We ran r²SCANh on LiNbO3-type magnesium metagermanate and found that its net magnetic moment is 0.00 μB/atom.
We ran r2SCAN on GaTiOF₅ in P1 and found that its net magnetic moment is 0.00 μB/atom.
When praseodymium arsenate (PrAsO₄) in I4₁/amd is calculated with r2SCAN (remark: 4f moments left out), the net magnetic moment is 0.00 μB/atom.
When Ba₄VN₄ in P1̄ is calculated with r²SCAN+rVV10, the net magnetic moment is 0.00 μB/atom.
When beta-lithium gallate is calculated with HSE06, the net magnetic moment is 0.00 μB/atom.
We ran r2SCAN on θ-alumina and found that its net magnetic moment is 0.00 μB/atom.
When matlockite (PbClF) in P4/nmm is calculated with r2SCAN, the net magnetic moment is 0.00 μB/atom.
When TiFePd₆ in P4/mmm is calculated with r²SCAN+rVV10 (remark: the magnetic order is undecided), the net magnetic moment is 0.58 μB/atom.